DFT results

Formula; Space group; System; Functional; Remark; Substitution energy [eV]
ScSi2NbO8; #119; Hf dopant on a Nb site (Hf_Nb), on 1 of 4 sublattice sites; PBEsol; doubtful: two programs disagree under PBEsol; -0.58
Lu3GaO6; #148; Cd dopant on a Ga site (Cd_Ga) (site 2 of 2), on 1 of 4 sublattice sites; MACE-MPA-0 (machine-learned potential); -; 3.48
Ti3Ta3C4Si2; #156; Hf dopant on a Ta site (Hf_Ta) (site 3 of 3), on 1 of 12 sublattice sites; PBE; -; -0.28
cristobalite-type BPO4; -; Cd dopant on a B site (Cd_B), on 1 of 5 sublattice sites; r2SCAN; -; 6.06
ordered Ga0.5Al0.5N; #21; Pb dopant on an Al site (Pb_Al), biaxially strained by -0.5% in the (110) plane ({100} in cubic notation), substituted fraction 1/8; SevenNet-0 (machine-learned potential); -; 5.79
ordered Al0.5In0.25Ga0.25P0.75As0.25; #8; Zn dopant on an Al site (Zn_Al) (next to 2 As and 2 P), on 1 of 12 sublattice sites; SevenNet-0 (machine-learned potential); -; 0.82
Mo3S4SeTe; #8; I dopant on a S site (I_S) (site 1 of 4), on 1 of 20 sublattice sites; MACE-MPA-0 (machine-learned potential); doubtful: it includes the strain energy of another functional's geometry; 1.43
TaWSe2Te2; #187; vanadium dopant on a W site, on 1 of 4 sublattice sites; rev-vdW-DF2; -; -0.52
ordered PtSe1.25Te0.75; #156; Bi dopant on a Te site (Bi_Te) (site 1 of 3), on 1 of 9 sublattice sites; optB88-vdW; doubtful: it includes the strain energy of another functional's geometry; 0.14
In2Al2P3As; Pm; Te substituting for As, 1 in 4; PBEsol; doubtful; 0.91
Ta3TiC4; #221; Cl dopant on a C site (Cl_C) (next to 6 Ta), on 1 of 16 sublattice sites; SevenNet-l3i5 (machine-learned potential); -; 2.31
4H-ZnS; P63mc; Cd substituting for Zn (site 1 of 2), 1 in 16; PBE; doubtful: it includes the strain energy of another functional's geometry; 0.55
NbWSe3Te; #156; As dopant on a Se site (As_Se) (site 3 of 3), doped at 1 in 12, biaxially strained by -1% in the (0001) plane; PET-OMAD-S (machine-learned potential); doubtful: it includes the strain energy of another functional's geometry; 1.12
CGeSi6; #156; Al dopant on a Ge site (Al_Ge), on 1 of 4 sublattice sites; PBE; -; 0.53
Cd3TeS2; #8; Sb dopant on a Te site (Sb_Te), on 1 of 6 sublattice sites; r2SCAN; -; 2.01
CdZn2O3; #156; La dopant on a Cd site (La_Cd), on 1 of 4 sublattice sites; PBE; -; -4.47
Mg3O2Se; P-3m1; N substituting for O, 1 in 8; PBE; -; 2.52
Fe2Si; #139; Ga dopant on a Si site (Ga_Si), on 1 of 9 sublattice sites; PBEsol; -; 1.04
Ti3SnS8; -; Nb dopant on a Ti site (Nb_Ti) in a sheet, on 1 of 9 sublattice sites; r2SCAN; doubtful; 0.86
Cs2CdSe2O6; #166; Al dopant on a Cd site (Al_Cd), on 1 of 4 sublattice sites; PW91; doubtful: it includes the strain energy of another functional's geometry; -1.34
Ni; -; Ag substitutional (Ag_Ni), on 1 of 27 sublattice sites; MACE-MPA-0 (machine-learned potential); -; 1.21
ordered Ba0.5Sr0.5TaO3; #123; F dopant on an O site (F_O) (site 1 of 3), on 1 of 24 sublattice sites; r2SCAN; -; 1.73
TaSiC2; #186; P dopant on a C site (P_C) (next to 3 Si and 1 Ta), on 1 of 16 sublattice sites; PBE; -; -0.02
Ti2CTe2; #139; As dopant on a Te site (As_Te), on 1 of 10 sublattice sites; r²SCAN+rVV10; -; 0.46
H2MnO2; #12; Co dopant on a Mn site (Co_Mn), on 1 of 6 sublattice sites; rev-vdW-DF2; -; 1.47
Mg2TiGeO6; R3; Cu substituting for Mg (site 1 of 2), 1 in 8; vdW-DF-C09; doubtful: it includes the strain energy of another functional's geometry; 5.43
K2Hg2BiSb; #187; In dopant on a Hg site (In_Hg) (next to 3 Sb), on 1 of 8 sublattice sites; PBE; doubtful: it includes the strain energy of another functional's geometry; 0.41
InGaZnO4; #160; Hg dopant on a Ga site (Hg_Ga), on 1 of 4 sublattice sites; RPBE; doubtful: it includes the strain energy of another functional's geometry; 4.89
K2PtCl4; #123; S dopant on a Cl site (S_Cl), on 1 of 16 sublattice sites; PBE; -; 1.93
TaSe2; -; Bi substituting for Se in a sheet, 1 in 24; SevenNet-l3i5 (machine-learned potential); -; 1.40
WTe2; -; In dopant on a W site (In_W) in a sheet, on 1 of 12 sublattice sites; PBE; doubtful; 2.13
chalcopyrite CdGeP2; #122; Au dopant on a Cd site (Au_Cd), on 1 of 8 sublattice sites; PBEsol; -; 0.66